Simulation summary

MACE-MPA-0 (machine-learned potential) run on Zr3WRu2Si3 in Amm2, +0.5% biaxial strain in the (100) plane finished: energy relative to the unstrained cell = 0.622 meV/atom, mean in-plane stress, positive in tension = 1.215 GPa
DFT-PBE run on chalcopyrite MgSiN2 in I-42d, +1.6% uniaxial strain along [001] finished: energy relative to the unstrained cell = 0.740 meV/atom, uniaxial stress, positive in tension = 1.449 GPa
SevenNet-l3i5 (machine-learned potential) run on Cd4ZnSeS4 in Cm, uniaxially strained by -2.4% along [010] finished: energy relative to the unstrained cell = 2.154 meV/atom, uniaxial stress, positive in tension = -1.122 GPa
GFN1-xTB (tight binding) run on Sn3SiGe2 in Imm2, (001) biaxial strain, ε∥ = +2%, ε⊥ = 0 finished: energy relative to the unstrained cell = 9.804 meV/atom, mean in-plane stress, positive in tension = 2.599 GPa
DFT (LDA) run on antifluorite K2O, uniaxial ε_[111] = +1.6%, ε⊥ = 0 finished: energy relative to the unstrained cell = 0.782 meV/atom, uniaxial stress, positive in tension = 0.777 GPa
PBE+D3(BJ) run on AlBNP in P-6m2, -1.6% equibiaxial strain in (0001) finished: energy relative to the unstrained cell = 14.20 meV/atom, mean in-plane stress, positive in tension = -10.42 GPa
PBE+D3(BJ) run on SiS2-type BeI2, uniaxially strained by +1.6% along [001] finished: energy relative to the unstrained cell = 0.757 meV/atom, uniaxial stress, positive in tension = 0.480 GPa
PET-OMat-S (machine-learned potential) run on Cs2CuNbSe4 in Fddd, uniaxially strained by +3% along [001] finished: energy relative to the unstrained cell = 1.489 meV/atom, uniaxial stress, positive in tension = 0.425 GPa